Calculated properties

## AsBePSi in Cc, no. 9
r2SCAN+rVV10 results
rigidity modulus: 70 GPa
Young modulus: 168 GPa

## Ac2Ca3Ge4 in P2_1/c, no. 14
r²SCAN results
net spin moment: 0.00 μ_B/atom

## MgNd2O6Ti in P2_1/c, no. 14
Boltzmann equation in r2SCAN results
wave-like tunneling fraction of the lattice thermal conductivity at 300 K from the Boltzmann transport equation with r2SCAN: 8.92 %
ratio of κ_L in the most conductive direction to that in the least conductive at 300 K (Boltzmann transport, r²SCAN): 1.32
minimum principal component of κ_ph(300 K) from the BTE at the r²SCAN level: 4.76 W/mK
average phonon linewidth-to-frequency ratio at 300 K from the Boltzmann transport equation with r2SCAN: 2.58 %
Tr(κ_L)/3 (r2SCAN, T = 300 K): 5.65 W/mK

## Li4Mn2O16Ti3V3 in P1, no. 1
r2SCAN+U results
lowest optical phonon frequency: 67 cm⁻¹

## CuAsTe in Pnma
r2SCAN+rVV10, from the Fermi surface results
mean intraband plasma frequency: 1.81 eV

## SrAg2 in Imma
OFR2 results
calculated E_g: 0.00 eV

## RuZn in P-6m2, no. 187
r²SCAN results
volume per atom: 13.8 A^3/atom

## GeO8Ti3 in C222, no. 21
r2SCAN+rVV10 results
rigidity modulus: 69 GPa
Young modulus: 185 GPa

## ScTi3N4 in Pm-3m
r²SCAN results
electrical resistivity due to phonon scattering at 300 K in the direction of highest conductivity (r²SCAN plus any spin-orbit coupling correction): 18.78 μΩ·cm

## AgRb3Si4 in Pmmn, no. 59
r²SCAN results
formation energy from the elements: -0.11 eV atom⁻¹

## Ga2SiSe in I-42d
r2SCAN with the gap of HSE06, with independent particles results
thin-film extinction coefficient (k) at λ = 193 nm: 2.70
film refractive index at 193 nm: 1.61

## Co2Mn3O8 in Pmn21
r2SCAN, with HSE06's ε∞ results
wavenumber of the highest vibrational mode at the Brillouin zone center with TO–LO splitting: 719 cm⁻¹

## Sr2Au3Sb in Imm2
r2SCAN, from the Fermi surface results
mean intraband plasma frequency: 3.66 eV

## CdI4Li2(1 0 1) surface in I-42m, no. 121
r2SCAN+rVV10 results
surface energy σ: 0.20 J m-2

## N3PZn2 in Cmc2_1, no. 36, temperature: 300, mass of: P, mass: 92.9
Boltzmann equation in r2SCAN, with P's mass set to 92.9 results
coherence fraction κ_C/(κ_P + κ_C) at 300 K from r2SCAN BTE calculations with one element's mass modified: 0.76 %
r2SCAN BTE 4ph share of heat-carrying phonon scattering at T = 300 K with mass substitution on one element: 4.1 %
mean free path above which phonons carry half of the heat at 300 K (Boltzmann transport equation, r²SCAN, altered mass for one element): 272.3 nm
lattice thermal conductivity along the a axis at 300 K from the Boltzmann transport equation in r2SCAN with the atomic mass of one element changed: 31.94 W/mK
b-direction κ_ph at 300 K from the Peierls–Boltzmann equation at the r²SCAN level, with one element assigned a different atomic mass: 31.07 W/mK
κ_L along c at 300 K (r2SCAN BTE, mass of one atomic species changed): 37.10 W/mK

## Cs2BeO2 in P21/c
r2SCAN+rVV10 results
bulk modulus K: 25 GPa